First-principles data

PBEsol on HSE06 geometries gives Sc on Hf's site next to a vacancy of O in monoclinic HfO2 [P21/c] (charge 0, spin 1/2, on the O site with 3 Hf at a mean 2.08 Å, about C1 symmetry, nucleus: Sc with 6 O at 2.05 to 2.23 Å, part of the defect, 4.1 Å from the atom with the most spin) (remark: transition-metal guests' couplings missed their lab check) an isotropic ⁴⁵Sc hyperfine coupling a of 56.3 MHz and an axial ⁴⁵Sc hyperfine coupling b (A∥ = a + 2b) of 9.34 MHz.
HSE predicts that Sc on Hf's site next to Y on Hf's site in HfZrO4 [Pc] (polar orthorhombic phase, Hf and Zr in alternate (001) planes, charge -1, spin 1/2, about C1 symmetry, nucleus: Sc with 7 O at 2.05 to 2.32 Å, part of the defect, 2.05 Å from the atom with the most spin) (remark: transition-metal guests' couplings missed their lab check; this charge is never the stable one) has an isotropic ⁴⁵Sc hyperfine coupling a of -19.2 MHz and an axial ⁴⁵Sc hyperfine coupling b (A∥ = a + 2b) of 0.58 MHz.
r²SCAN on HSE06 geometries predicts that Sc on Zr's site next to Ta on Zr's site in monoclinic ZrO2 [P21/c] (charge +1, spin 1/2, about C1 symmetry, nucleus: Sc with 7 O at 2.06 to 2.27 Å, part of the defect, 2.14 Å from the atom with the most spin) (remark: transition-metal guests' couplings missed their lab check) has an isotropic ⁴⁵Sc hyperfine coupling a of -15.7 MHz and an axial ⁴⁵Sc hyperfine coupling b (A∥ = a + 2b) of 0.37 MHz.